r²SCAN-L gives calcium ruthenium rhodium phosphide (CaRuRhP₂) [I-4m2, #119] an average DOS within approximately ±0.2 eV of the Fermi level of 0.398 states/eV per atom.
rVV10 gives MoZrS₂Te₂ [P-6m2, #187] an average DOS within approximately ±0.2 eV of the Fermi level of 0.592 states/eV per atom, a spin polarization ratio near the Fermi energy of 20.79 %, a shear modulus (VRH average) of 18.66 GPa, a polycrystalline Young's modulus (Hill) of 48.85 GPa, a single-crystal elastic constant C11 of 117.4 GPa and a single-crystal elastic constant C12 of 45.13 GPa.
r²SCAN+SOC gives Nb3TiCN2 [Imm2] an average DOS within approximately ±0.2 eV of the Fermi level of 0.457 states/eV per atom.
DFT (LDA) predicts that LaCoO3 [Imma] has an average DOS within approximately ±0.2 eV of the Fermi level of 0.593 states/eV per atom.
TM predicts that ScGeSbTe₄ [R3m, #160] (+1.5% biaxial strain in the (0001) plane) has an average DOS within approximately ±0.2 eV of the Fermi level of 0.099 states/eV per atom.
vdW-DF-cx gives TaGeSb [P4/nmm, #129] an average DOS within approximately ±0.2 eV of the Fermi level of 0.305 states/eV per atom.
DFT (r2SCAN) gives Hf2TaNbC4 [Pmm2] an average DOS within approximately ±0.2 eV of the Fermi level of 0.272 states/eV per atom.
DFT (LDA) predicts that intermetallic Hf₂RhCu₃ [P4mm, #99] has an average DOS within approximately ±0.2 eV of the Fermi level of 0.511 states/eV per atom.
AM05 gives tantalum molybdenum arsenide (TaMoAs₂) [Imm2, #44] an average DOS within approximately ±0.2 eV of the Fermi level of 0.371 states/eV per atom and a mean magnitude of the group velocity on the Fermi surface of 4.560 10⁵ m/s.
DFT (r2SCAN) gives intermetallic Cu₇Ga [Fm-3m, #225] (on the lattice of Cu7Si) (remark: doubtful: the k-mesh, or the interpolation on it, may be too coarse) an average DOS within approximately ±0.2 eV of the Fermi level of 0.236 states/eV per atom.
LAK gives sodium silver gold telluride (Na₂AgAuTe₂) [P-6m2, #187] an average DOS within approximately ±0.2 eV of the Fermi level of 0.028 states/eV per atom.
DFT (r2SCAN) predicts that barium strontium iron oxide (BaSrFe₂O₆) [Fm-3m, #225] has an average DOS within approximately ±0.2 eV of the Fermi level of 0.140 states/eV per atom, a spin polarization ratio near the Fermi energy of 41.97 % and a maximum local spin moment of 3.430 Bohr magnetons.
MS0 gives strontium copper germanide (SrCuGe) [I4₁md, #109] an average DOS within approximately ±0.2 eV of the Fermi level of 0.462 states/eV per atom.
hybrid DFT (HSE06) gives niobium vanadium nitride (NbVN₂) [Imm2, #44] (-1.2% uniaxial strain along [001]) an average DOS within approximately ±0.2 eV of the Fermi level of 0.042 states/eV per atom.
TPSS gives TiNbGe2As2 [P4mm] an average DOS within approximately ±0.2 eV of the Fermi level of 0.281 states/eV per atom.
DFT (r2SCAN) predicts that TaGa2Al [I-4m2] has an average DOS within approximately ±0.2 eV of the Fermi level of 0.129 states/eV per atom, a direction-averaged Drude plasma frequency of 2.149 eV, an ab-plane unscreened plasma frequency of 2.275 eV, a bare c-axis plasma frequency ω_p,c of 1.871 eV, a (ρλ)_avg over directions of 56.13 10⁻¹⁶ Ω m² and a ρ_0λ within the basal plane of 54.27 10⁻¹⁶ Ω m².
LAK gives NbMo [Fd-3m] an average DOS within approximately ±0.2 eV of the Fermi level of 0.706 states/eV per atom and a mean magnitude of the group velocity on the Fermi surface of 6.926 10⁵ m/s.
LDA (VWN) gives intermetallic Zr₅TiSn₂ [I4/mmm, #139] (+3% shear strain between [001] and [110]) an average DOS within approximately ±0.2 eV of the Fermi level of 1.348 states/eV per atom.
r²SCAN+SOC gives strontium copper indium silicide (Sr₂Cu₂InSi) [P4mm, #99] (on the lattice of Sr2Ir2InSi) an average DOS within approximately ±0.2 eV of the Fermi level of 0.522 states/eV per atom.
DFT (PBEsol) predicts that Fe₂Sr₂OS₂Cl₂ [I4/mmm, #139] (-2% uniaxial strain along [001]) has an average DOS within approximately ±0.2 eV of the Fermi level of 0.470 states/eV per atom, a spin polarization ratio near the Fermi energy of -50.03 %, a maximum local spin moment of 3.340 Bohr magnetons, an energy difference ΔE with respect to the unstrained lattice of 2.102 meV atom⁻¹ and a uniaxial stress σ (positive in tension) of -1.769 GPa.
DFT (PBEsol) predicts that intermetallic CaMgGa₃ [I-4m2, #119] has an average DOS within approximately ±0.2 eV of the Fermi level of 0.241 states/eV per atom, a shear modulus (VRH average) of 38.11 GPa, a polycrystalline Young's modulus (Hill) of 92.49 GPa, a single-crystal elastic constant C11 of 93.80 GPa, a single-crystal elastic constant C12 of 39.43 GPa and a single-crystal elastic constant C13 of 24.09 GPa.
hybrid DFT (HSE06) gives rhodium antimonide (RhSb) [P6₃/mmc, #194] an average DOS within approximately ±0.2 eV of the Fermi level of 0.349 states/eV per atom and a mean magnitude of the group velocity on the Fermi surface of 9.755 10⁵ m/s.
TM gives titanium ruthenium phosphide (TiRu₂P₂) [I4/mmm, #139] an average DOS within approximately ±0.2 eV of the Fermi level of 0.513 states/eV per atom.
DFT (PBEsol) gives NiGeO₃ [R3c, #161] (on the lattice of NiSnO3) an average DOS within approximately ±0.2 eV of the Fermi level of 0.157 states/eV per atom, a spin polarization ratio near the Fermi energy of 78.55 % and a maximum local spin moment of 1.565 Bohr magnetons.
DFT (PBEsol) predicts that Nb2TaMo [C2/m] (on the lattice of Nb2WMo) has an average DOS within approximately ±0.2 eV of the Fermi level of 1.098 states/eV per atom, a mean magnitude of the group velocity on the Fermi surface of 5.494 10⁵ m/s, a direction-averaged Drude plasma frequency of 8.543 eV and a (ρλ)_avg over directions of 4.817 10⁻¹⁶ Ω m².
mBEEF predicts that intermetallic ZrCuIn [P6₃mc, #186] has an average DOS within approximately ±0.2 eV of the Fermi level of 0.275 states/eV per atom.
TPSS predicts that L12 PdNi₃ [Pm-3m, #221] has an average DOS within approximately ±0.2 eV of the Fermi level of 1.515 states/eV per atom, a mean magnitude of the group velocity on the Fermi surface of 2.644 10⁵ m/s, a spin polarization ratio near the Fermi energy of -77.74 % and a maximum local spin moment of 0.729 Bohr magnetons.
OFR2 predicts that intermetallic MoCu₂Au₂ [P-3m1, #164] has an average DOS within approximately ±0.2 eV of the Fermi level of 0.525 states/eV per atom.
r²SCAN+SOC gives niobium hafnium tantalum carbide (NbHfTaC₃) [Imm2, #44] (on the lattice of VHfTaC3) an average DOS within approximately ±0.2 eV of the Fermi level of 0.263 states/eV per atom.
TM gives In4BNP4 [R3m] (on the lattice of Ga4BNP4) an average DOS within approximately ±0.2 eV of the Fermi level of 0.056 states/eV per atom.
hybrid DFT (HSE06) predicts that intermetallic TaIrCu [Imm2, #44] has an average DOS within approximately ±0.2 eV of the Fermi level of 0.392 states/eV per atom and a mean magnitude of the group velocity on the Fermi surface of 6.169 10⁵ m/s.
hybrid DFT (HSE06) predicts that intermetallic Ir₅Pt [Cmmm, #65] has an average DOS within approximately ±0.2 eV of the Fermi level of 0.776 states/eV per atom.